Computed values

free-standing (101) slab of tetragonal (P42/nmc) HfO$_{2}$ with 6 cation layers, indexed on a 3.6 × 3.6 × 5.2 Å cell, with 2 H2O taken up on each face, doped with 1 Al for Hf and 1 interstitial H per 45 Å² cell, dopants in the middle layers by r2SCAN on r2SCAN+rVV10 geometries (remark: not checked against measurements; the doped film is only metastable) => solution energy (corundum and H$_{2}$O consumed, monoclinic HfO$_{2}$ formed) 0.783 eV per Al
freestanding (111)-oriented monoclinic ZrO$_{2}$ (P21/c) thin film with a thickness of 6 cation layers, bare slab, 2 Al_Zr + 1 V_O per 49 Å² cell, Al in the topmost cation layer by r2SCAN+rVV10 (remark: not checked against measurements) => E$_{sol}$ (α-Al2O3 and m-ZrO$_{2}$ references) 0.685 eV per Al, change in vacuum-level offset upon doping (face nearer the dopants minus far face) 0.28 eV